First-principles data

When TaMoCN (space group Pmm2) is calculated with r2SCAN+SOC, the electronic DOS in a window of about ±0.2 eV centered on the Fermi energy is 0.092 states/eV per atom and the Drude ħω_p (rms average over x, y and z) is 1.946 eV.
When tin arsenide (space group P6_3/mmc) is calculated with PBEsol, the electronic DOS in a window of about ±0.2 eV centered on the Fermi energy is 0.275 states/eV per atom, the G_VRH is 41.24 GPa, the Hill-averaged Young's modulus is 103.4 GPa, the elastic stiffness coefficient c11 is 107.1 GPa, the elastic stiffness coefficient c12 is 44.98 GPa and the elastic stiffness coefficient c13 is 41.69 GPa.
When Cu3AgIn (space group Cm) (at 20 GPa) is calculated with HSE06, the electronic DOS in a window of about ±0.2 eV centered on the Fermi energy is 0.225 states/eV per atom.
When Mo4C3 (space group I4/mmm) is calculated with r²SCAN, the electronic DOS in a window of about ±0.2 eV centered on the Fermi energy is 0.451 states/eV per atom.
When Ti4TaCo3 (space group P4/mmm) (uniaxial strain ∥ [110]: +1.6%, transverse dimensions constant) is calculated with r²SCAN, the electronic DOS in a window of about ±0.2 eV centered on the Fermi energy is 0.973 states/eV per atom, the total energy per atom referenced to zero strain is 2.802 meV per atom and the uniaxial stress σ (positive in tension) is 4.069 GPa.
We ran PBEsol on YPdCdGe2 (space group I-4m2) and found that its electronic DOS in a window of about ±0.2 eV centered on the Fermi energy is 0.223 states/eV per atom, its G_VRH is 43.98 GPa, its Hill-averaged Young's modulus is 115.5 GPa, its elastic stiffness coefficient c11 is 150.4 GPa, its elastic stiffness coefficient c12 is 72.11 GPa and its elastic stiffness coefficient c13 is 79.00 GPa.
We ran AM05 on AgNiTe2 (space group R-3m) and found that its electronic DOS in a window of about ±0.2 eV centered on the Fermi energy is 0.573 states/eV per atom and its average Fermi velocity is 6.257 10⁵ m/s.
When titanium monoselenide (space group P-6m2) is calculated with HISS+SOC, the electronic DOS in a window of about ±0.2 eV centered on the Fermi energy is 0.106 states/eV per atom.